Calculated properties

Crystal & Symmetry & Theory & Cell volume per atom [Å³/atom] \\
\hline
Mg5P3I & Pmma & DFT (r2SCAN) & 25 \\
Ca$_2$Y$_2$O$_5$ (calcium yttrium oxide) & P$\bar{3}$ & DFT (r2SCAN) & 15 \\